DFT results

Bi2Mg4O9 (space group P-3c1) / r2SCAN (remark: no self-trapped carrier was found) / electron self-trapping energy 0.00 eV / self-trapping energy of an electron on a metal or metalloid 0.00 eV
CaGe2O5 (space group P-1) / r2SCAN (remark: no self-trapped carrier was found) / electron self-trapping energy 0.00 eV / self-trapping energy of an electron on a metal or metalloid 0.00 eV
Ni₃Zr₃Sb₄ (space group I-43d, No. 220) / r2SCAN (remark: no self-trapped carrier was found) / electron self-trapping energy 0.00 eV / self-trapping energy of an electron on a metal or metalloid 0.00 eV
Bi3SbTe6 (space group R3m) / r2SCAN+rVV10 (remark: no self-trapped carrier was found) / electron self-trapping energy 0.00 eV / self-trapping energy of an electron on a metal or metalloid 0.00 eV
SnTiO₄ (space group I4₁md, No. 109) / r2SCAN / electron self-trapping energy 0.12 eV / depth of the self-trapped electron's level 0.84 eV
GeSiO₄ (space group P3₁21, No. 152) / r2SCAN / electron self-trapping energy 0.34 eV / depth of the self-trapped electron's level 2.70 eV / self-trapping energy of an electron on a metal or metalloid 0.34 eV
Mg4Nb2O9 (space group P-3c1) / r2SCAN / electron self-trapping energy 0.56 eV / depth of the self-trapped electron's level 1.44 eV / depth of the level of an electron self-trapped on Nb 1.44 eV